RPBE gives the Te_Ge[0] defect in a sheet of GaGeTe (gallium germanium telluride) (supercell size: 24 atoms) (remark: doubtful) a work function φ of 3.88 eV. SCAN predicts that the V_Hf[0] defect (next to 4 S and 2 Se) in a sheet of HfSSe (supercell size: 36 atoms) (remark: doubtful) has a work function φ of 6.56 eV. DFT (PBEsol) predicts that a (10-11) slab of GeSb2Te4 (GST-124) [R-3m] (7.6-Å-thick slab) has a work function φ of 4.56 eV. DFT (PBEsol) gives a (111) film of Nb3Sn (about 7 Å thick, with Ga for the outermost Sn) a work function φ of 4.81 eV.